Calculated properties

We ran DFT-r2SCAN on an O atom (bonded to 2 Ga and 2 Zn; to 2 Ga and 1 Zn without the defect; 2.60 Å from the defect) at an O vacancy holding one H (charge -1; as H on metal; the missing O was bonded to 2 Ga and 1 Zn; nearest metals Ga at 1.4 Å, Zn at 1.8 Å, Ga at 2.2 Å, Ga at 3.1 Å and Ga at 3.2 Å) in amorphous GaZnO_x (Ga/Zn = 2/1) (remark: not checked against measurements; a learned potential made the glass; metals trap two of the electrons; without the cell's charged background, about 0.2 eV higher per unit of positive charge; with the core hole its sign may differ) and found that its O 1s XPS binding energy shift (initial-state approximation) referenced to the mean of all O sites in the defect-free film is 0.66 eV and its O 1s binding energy shift in the initial-state approximation, relative to the same atom without the defect is 0.53 eV. When the reaction Ge-Se + HF → Ge-F + H-Se of one molecule with one Ge-Se bond in amorphous GeSe2 (mean over 3 typical bonds) is calculated with r2SCAN on r2SCAN+rVV10 geometries (remark: the same calculation in r2SCAN+rVV10 missed its lab check on reaction energies; a learned potential made the glass; at some sites it includes a lasting rearrangement of the glass), the ΔE_rxn (vs. free molecule + empty glass, negative = favourable) is 0.41 eV. We ran DFT-r2SCAN on an O atom (bonded to 3 In and 1 Ga; 2.60 Å from the defect) at an O vacancy (charge +2; the missing O was bonded to 4 In; nearest metals In at 2.2 Å, In at 2.4 Å, In at 2.5 Å, In at 2.5 Å and In at 3.0 Å) in amorphous In-Ga-Zn oxide (In:Ga:Zn = 3:2:1) (remark: such values missed their lab check; a learned potential made the glass) and found that its electric quadrupole coupling constant C_Q of the O-17 nucleus is 3.47 MHz and its asymmetry parameter η of the electric field gradient tensor is 0.19. We ran ωB97M-V//ωB97X-D3(BJ) on the homogeneous gas-phase reaction in which SiH(CH3)2(N(CH3)2) exchanges a ligand with Al(CH3)3 to yield Si(CH3)3(N(CH3)2) and AlH(CH3)2 (remark: not checked against measurements) and found that its reaction enthalpy ΔHr (298 K) is -4.1 kJ/mol, its free enthalpy of reaction ΔrG at 100 °C and 1 bar is -2.0 kJ/mol, its free enthalpy of reaction ΔrG at 200 °C and 1 bar is -1.9 kJ/mol, its free enthalpy of reaction ΔrG at 300 °C and 1 bar is -1.9 kJ/mol and its free enthalpy of reaction ΔrG at 400 °C and 1 bar is -1.9 kJ/mol. We ran DFT-HSE06 on a vacancy–sulfur defect pair (V_Ga–S_P) in GaP (charge -1, spin 1/2, about Cs symmetry, nucleus: P with 3 Ga at 2.33 to 2.37 Å, with the most spin, mean of 2 alike) (remark: the isotropic part lacks core polarization) and found that its weakest principal phosphorus-31 hyperfine coupling is 369 MHz, its ³¹P A-tensor principal component of second-largest magnitude is 373 MHz and its ³¹P HFC Azz (principal value of largest magnitude) is 712 MHz. When the aqueous cleavage of the Ti-N bond of Ti(NH2)3-NHTi(NH2)3 (a cluster model of a nitrogen-rich nitride of Ti) by OH⁻ (3 additional explicit water molecules, 1 M etchant, hydrolysis) is calculated with ωB97M-V/C-PCM//B3LYP-D4 (remark: this method missed its lab check; the metal has fewer neighbors than in many solids, so may react far more easily than its film; the metal may hold too few waters; ωB97M-V's barriers on metals are below measured ones; forms with a further bridge, which can be much lower, were left out), the Gibbs energy of activation at 25 °C taken as the largest increase from the reactants or any preceding minimum is 27.5 kJ/mol and the log10(k_Eyring/s⁻¹) per bond at 25 °C with 1 mol/L etchant is 8.0. We ran DD-r2SCAN on vanadium on the germanium site in argutite (GeO2) (net magnetization 0 μB (q = +1), 1 μB (q = 0)) and found that its (+1/0) CTL above the VBM is 1.04 eV and its (+1/0) CTL below the CBM is 3.96 eV. When the band of the bend of OH bonded to Hf (one mode per cell) at the reacting site before the step O-H* + Ru(EtCp)(dmpd) → O-Ru(EtCp)* + Hdmpd (dmpd = 2,4-dimethylpentadienyl) on hydroxyl-terminated monoclinic HfO2(-111) with 2.3 terminal and 2.3 bridged OH per nm² (computational cell 1.3 nm² in area) is calculated with r2SCAN+rVV10 (remark: not checked against measurements), the IR intensity per cell from the dynamic dipole normal to the surface is 27 km/mol. When diffusion of interstitial sulfur in cubic Ni3Si (Pm-3m, no. 221) (H2S and H2 partial pressures of 1 bar each, dilute-solution approximation, compound formation neglected) is calculated with r2SCAN + harmonic transition-state theory (remark: not checked against measurements; the small cell strains the interstitial, raising its energy; the small cell strains the saddle, raising its energy; one hop wasn't confirmed by a DFT saddle, so a barrier may be higher), the log10 permeability in atoms/(m·s) at 100 °C is -45.9, the log10 permeability in atoms/(m·s) at 400 °C is -16.6 and the log10 permeability in atoms/(m·s) at 800 °C is -2.9. When SiHI2 adsorbed on Ni-terminated δ-Ni2Si(100) (axes b < a < c) precovered with 2.9 PF3 per nm² (1.05 nm² cell) is calculated with RPBE//rev-vdW-DF2 (remark: the same calculation in rev-vdW-DF2 missed its lab check on clean surfaces; the layer rearranges into a higher form than its reference, and a lower one may exist), the energy of formation from HI(g), SiH4(g) and H2(g) is -1.82 eV. When cadmium on the titanium site in tetragonal SrTiO3 (charge -1, spin 1/2, about C1 symmetry, nucleus: Cd with 6 O at 2.14 to 2.22 Å, part of the defect, 4.38 Å from the atom with the most spin) is calculated with r2SCAN on HSE06 geometries (remark: this charge is never the stable one; some of the distortion may be the host's own; the isotropic part lacks core polarization), the Fermi contact coupling constant of ¹¹¹Cd is 75.1 MHz and the axial part (A∥ − a_iso)/2 of the cadmium-111 hyperfine interaction is -21.2 MHz. We ran HSE06 on r2SCAN geometries on a Zn atom (bonded to 4 O; 3.39 Å from the defect) at an O vacancy holding two H (charge +2; as one H on metal and a hydroxyl; the missing O was bonded to 4 In; nearest metals In at 1.9 Å, In at 2.0 Å, In at 2.4 Å, In at 2.6 Å and In at 3.3 Å) in amorphous InZnO_x (In/Zn = 2/1) (remark: such values missed their lab check; a learned potential made the glass; includes a lasting rearrangement of the glass) and found that its ⁶⁷Zn quadrupole coupling C_Q (eQV_zz/h) is 15.4 MHz. When Si_S point defect in suspended monolayer GaS is calculated with r2SCAN+rVV10 (remark: such values missed their lab check), the (0/-1) CTL above the VBM is 1.76 eV, the (0/-1) CTL below the CBM is 1.05 eV, the ε(0/-1) − E_vac is -4.74 eV, the (-1/-2) CTL above the VBM is 2.96 eV, the (-1/-2) CTL below the CBM is -0.16 eV and the ε(-1/-2) − E_vac is -3.53 eV. We ran HSE06+rVV10 on r2SCAN+rVV10 geometries on Cd adatom on a free-standing 1H-MoSe2 monolayer containing a single top-layer Se vacancy (adatom arriving from the upper side, at its relaxed position, 80-atom periodic layer) and found that its HOMO energy relative to the vacuum level on the atom's side is -5.38 eV and its LUMO level, with the atom-side vacuum level as zero is -4.07 eV. We ran RPBE on rescaled r2SCAN geometries on cleavage fracture on a (111) plane decorated with Ag_Cu substitutional defects in cubic Cu (Fm-3m, no. 225) (9.04 Ag atoms/nm² (1 per 2 primitive surface cells), charge-neutral supercell, cleaved between atomic layers 2.06 Å apart) (remark: not checked against measurements) and found that its energy per unit cross-sectional area to cleave into two relaxed surfaces is 1.657 J m-2. We ran r2SCAN-D4/SMD//B3LYP-D4 on the Si–Br bond-breaking reaction in water between HF and the Si(SiH3)3–Br cluster model of halogen-etched Si (microsolvated by 6 extra waters, 1 mol/L etchant, associative route) (remark: this method missed its lab check; in ωB97M-V/SMD it lies below a neighboring minimum, so is no barrier from that side) and found that its TS2 free energy vs. free reactants (2 H transfers, 25 °C) is -5.1 kJ/mol. We ran DFT-r2SCAN on a single interstitial Ag atom in a-InGaZnO4 (total cell charge +1, mean over cells of the lowest-energy site) (remark: this method missed its lab check; a learned potential made the glass) and found that its nearest-neighbor distance of Ag is 2.23 angstrom. We ran DD-r2SCAN on oxygen at a substitutional site in Si (net magnetization 0 μB (q = 0), 1 μB (q = -1)) (remark: it has rearranged away from the named sites; such values missed their lab check) and found that its free-to-bound emission linewidth at 0 K (electron capture in charge state 0) is 0.12 eV and its emission FWHM at 0 K for hole capture in charge state -1 is 0.10 eV. We ran detailed balance with unit sticking on r2SCAN+rVV10//rev-vdW-DF2 on CH3CH2CH2N(CH3)CH3 on Al/Cu-terminated θ-CuAl2(101) (remark: the same calculation in rev-vdW-DF2 missed its lab check on binding energies) and found that its lg(k_des/s⁻¹) at T = 200 °C is 3.9, its lg(k_des/s⁻¹) at T = 300 °C is 6.2 and its lg(k_des/s⁻¹) at T = 400 °C is 7.9. When F penetration into Mo(111) (9.7 fluorine adatoms per square nanometer (5 per cell), all left on the surface but the most weakly bound, which moves from its best buried site no deeper than 2.15 Å to its best site 2.15 to 4.3 Å deep) is calculated with rev-vdW-DF2 + harmonic transition-state theory (remark: not checked against measurements; metastable, as a structure with another adatom moved lies lower), the decimal logarithm of the rate constant k in reciprocal seconds at 200 °C is 8.4, the decimal logarithm of the rate constant k in reciprocal seconds at 300 °C is 9.2 and the decimal logarithm of the rate constant k in reciprocal seconds at 400 °C is 9.7. When an O atom (neighbours Zn at 1.89 Å (which has 4 O), Zn at 2.02 Å (4 O), Zn at 2.07 Å (4 O), Zn at 2.16 Å (4 O)) in amorphous GaZnO_x (Ga/Zn = 1/2) (quenched structure 7 without defects, reorganized into a lower-energy form, spectrum broadened by 1 eV, energy scale aligned using the measured ZnO peak) is calculated with r2SCAN with half a core hole (remark: not checked against measurements; a learned potential made the glass), the O K-edge absorption cross section at the 1st of 4 peaks is 1.01 Mb, the O K-edge XAS intensity at the top of peak 2 of 4 (as a cross section) is 1.10 Mb, the photoabsorption cross-section σ at the 3rd of 4 O K-edge peaks is 0.61 Mb and the O K-edge XAS intensity at the top of peak 4 of 4 (as a cross section) is 0.53 Mb. We ran rev-vdW-DF2 on the band of the free S-H stretch of hydrogen-bonded SH2 bonded to Zn (one mode per cell) at the reacting site before the step S-H* + HfCl4 → S-HfCl3* + HCl on (110) face of zinc-blende ZnS covered with one H2S per outermost zinc atom, with one in three molecules dissociated into SH and H (computational cell 1.2 nm² in area) and found that its mean internuclear distance r of the bonds taking part in the stretch is 1.361 angstrom. When the splitting of surface-bound SiH3Cl into adsorbed SiH2Cl and one hydrogen adatom on the silicon-terminated (112) face of tetragonal MoSi2 precovered with 8.1 chlorine atoms per square nanometer (slab area 1.24 × 10⁻¹⁴ cm² per cell) is calculated with rev-vdW-DF2 (remark: this method missed its lab check on clean surfaces' barriers; the layer has a lower arrangement that the search missed; the surface itself rearranges; the layer rearranges into a higher form than its reference, and a lower one may exist; may include a further rebuilding of the surface), the transition-state energy referenced to the vapour-phase reactant is 1.42 eV and the ETS(covered) − ETS(clean), both relative to the gas phase is 1.43 eV. When gaseous Ru(O2CH)2 (name: bis(formato)ruthenium) is calculated with binary-encounter-Bethe (BEB) theory on G0W0 levels//ωB97X-D3(BJ) (remark: not checked against measurements), the total electron-impact ionization cross section at 10 eV is 0.115 Å², the total electron-impact ionization cross section at 12 eV is 0.662 Å², the total electron-impact ionization cross section at 15 eV is 2.24 Å², the total electron-impact ionization cross section at 20 eV is 5.24 Å², the total electron-impact ionization cross section at 30 eV is 9.98 Å² and the total electron-impact ionization cross section at 50 eV is 14.4 Å².